Calculated properties

Q: What does TPSS give for Hf1 O5 W1 (Pmm2) (remark: doubtful: the gap is so narrow that the bands may be inverted)?
A: The electron effective mass is 1.07 m_e.

Q: What does GLLB-SC give for MgO (Fm-3m) (+0.8% biaxial strain in the (001) plane)?
A: The electron effective mass is 0.41 m_e.

Q: What does TPSS give for Hf1 S1 Se3 Sn1 (P3m1) (-1% equibiaxial strain in (0001)) (remark: doubtful: the gap is so narrow that the bands may be inverted)?
A: The electron effective mass is 0.37 m_e.

Task: estimate the PBE result for ScYO3 (C2/m) (remark: doubtful).
Answer: electron effective mass 1.78 m_e

Q: What does rev-vdW-DF2 give for ordered MoSe0.5Te1.5 (P3m1)?
A: The electron effective mass is 0.52 m_e.

Task: estimate the PBEsol result for cubic ZrO2 (Fm-3m) (at 6 GPa).
Answer: electron effective mass 0.74 m_e

Q: What does rev-vdW-DF2 give for Al2B2N3As (Pmm2)?
A: The electron effective mass is 0.41 m_e.

Task: estimate the optB88-vdW result for ordered W0.25Mo0.75Te2 (Imm2) (remark: doubtful).
Answer: electron effective mass 0.50 m_e